evGW@r2SCAN run on Sc2InAlN4 in Pm, (010) plane strained biaxially by +0.5% finished: calculated direct gap E_g,dir = 3.314 eV
HSE06 run on GeSiC2 in P-4m2, (001)-plane biaxial strain: +3%, cell clamped out of plane finished: calculated direct gap E_g,dir = 2.565 eV
HSE06 run on K2CaIBr3 in Cm, +3% strain applied along the [010] axis finished: calculated direct gap E_g,dir = 4.735 eV
MGGAC run on In3AlAs4 in P3m1 finished: calculated direct gap E_g,dir = 1.483 eV
r²SCAN run on Be2HgZnSe4 in Cm finished: calculated direct gap E_g,dir = 1.549 eV
LDA run on Sr2ZnTe2F2 in P-4m2 finished: calculated direct gap E_g,dir = 2.025 eV
evGW0@r2SCAN run on Al2BP2As in P3m1 finished: calculated direct gap E_g,dir = 2.315 eV
HSE06 run on AlBN2 in R3m, at 20 GPa finished: calculated direct gap E_g,dir = 5.166 eV
HSE06+D3 run on PdSe2Br6 in P-1 finished: calculated direct gap E_g,dir = 2.572 eV
r2SCAN0 run on TiSi2C3 in I-4m2, +1.5% strain along [001], no Poisson relaxation finished: calculated direct gap E_g,dir = 2.597 eV
LDA run on Na2PbBr4 in Cmmm finished: calculated direct gap E_g,dir = 3.085 eV
HSE06 run on Sr3Al2O6 in I4/mmm, (001) plane strained biaxially by +0.8% finished: calculated direct gap E_g,dir = 3.932 eV [observed: unstrained Sr3Al2O6 (Pa-3): band gap = 6.3 eV]